r2SCAN+rVV10 predicts that a free-standing (010) film of 8 cation layers cut from non-polar orthorhombic (Pbcn) Hf0.5Zr0.5O2 (indexed on a 4.9 × 5.7 × 5.2 Å cell, Hf and Zr in alternate planes, bare) (remark: not checked against measurements) has a mean cation Bader charge in cation layer 7 (counted from the face with the higher vacuum level) of 2.67 e and a mean cation Bader charge in cation layer 8 (counted from the face with the higher vacuum level) of 2.60 e.

r2SCAN+rVV10 gives a substrate-free film of 8 cation planes cut parallel to (100) from a halite-type MgO crystal (Fm-3m) (2 adsorbed HCl per face in a 2×2 cell (35 Å²)) (remark: not checked against measurements; sensitive to the arrangement of H) a mean cation Bader charge in cation layer 7 (counted from the face with the higher vacuum level) of 1.67 e and a mean cation Bader charge in cation layer 8 (counted from the face with the higher vacuum level) of 1.68 e.

r2SCAN+rVV10 gives a free-standing (11-20) film of 10 cation layers cut from wurtzite (P63mc) GaN (with 3 H2O taken up on each face per 29 Å² cell) (remark: not checked against measurements; some molecules are loosely bound and turn easily; sensitive to the arrangement of H) a mean cation Bader charge in cation layer 7 (counted from the face with the higher vacuum level) of 1.62 e, a mean cation Bader charge in cation layer 8 (counted from the face with the higher vacuum level) of 1.62 e, a mean cation Bader charge in cation layer 9 (counted from the face with the higher vacuum level) of 1.66 e and a mean cation Bader charge in cation layer 10 (counted from the face with the higher vacuum level) of 1.78 e.

r2SCAN+rVV10 gives an unsupported ultrathin film of rutile-phase TiO2 (P42/mnm) consisting of 10 cation planes parallel to (001) (12 adsorbed H2O per face in a 2×2 cell (84 Å²)) (remark: not checked against measurements; some molecules are loosely bound and turn easily; sensitive to the arrangement of H) a mean cation Bader charge in cation layer 7 (counted from the face with the higher vacuum level) of 2.37 e, a mean cation Bader charge in cation layer 8 (counted from the face with the higher vacuum level) of 2.37 e, a mean cation Bader charge in cation layer 9 (counted from the face with the higher vacuum level) of 2.37 e and a mean cation Bader charge in cation layer 10 (counted from the face with the higher vacuum level) of 2.37 e.

r2SCAN+rVV10 gives a Pca2_1 HfO2 (001) slab in vacuum (8 cation layers) (c is the polar axis, 2 O per 26 Å² exchanged for F on each surface (2 F per O), faces assigned from the as-cleaved polarization) (remark: not checked against measurements; the film left that phase as it relaxed, and what it became depends on the search) a mean cation Bader charge in cation layer 7 (counted from the polarization's positive face) of 2.65 e and a mean cation Bader charge in cation layer 8 (counted from the polarization's positive face) of 2.75 e.

r2SCAN+rVV10 predicts that a cubic ZrO2 (111) slab model (space group P-43m, 8 cation layers, no substrate) (bare slab, symmetry preserved) (remark: not checked against measurements; keeps its phase only while its symmetry is held) has a mean cation Bader charge in cation layer 7 (counted from the face with the higher vacuum level) of 2.70 e and a mean cation Bader charge in cation layer 8 (counted from the face with the higher vacuum level) of 2.68 e.